First-principles data

rhombohedral Na2FeGaO4 (sodium iron gallium oxide) (space group R-3m); r2SCAN meta-GGA; anisotropy field μ0H_a (r2SCAN) -1.8 T; hardness parameter κ calculated with r2SCAN 0.00; theoretical (BH)_max (r²SCAN) 0 kJ/m³; magnetic polarization (J = μ_0M) from r2SCAN 0.70 T
rhombohedral intermetallic Zr2MnFe3 (space group R-3m); r2SCAN meta-GGA; anisotropy field μ0H_a (r2SCAN) 1.3 T; hardness parameter κ calculated with r2SCAN 0.85; theoretical (BH)_max (r²SCAN) 165 kJ/m³; magnetic polarization (J = μ_0M) from r2SCAN 0.91 T
hexagonal Mn2BiSb (manganese bismuth antimonide) (space group P-6m2); r2SCAN meta-GGA; anisotropy field μ0H_a (r2SCAN) 6.4 T; hardness parameter κ calculated with r2SCAN 1.80; theoretical (BH)_max (r²SCAN) 190 kJ/m³; magnetic polarization (J = μ_0M) from r2SCAN 0.98 T
tetragonal intermetallic TaMnNi2 (space group I-4m2); r2SCAN meta-GGA; anisotropy field μ0H_a (r2SCAN) 14.9 T; hardness parameter κ calculated with r2SCAN 3.13; theoretical (BH)_max (r²SCAN) 115 kJ/m³; magnetic polarization (J = μ_0M) from r2SCAN 0.76 T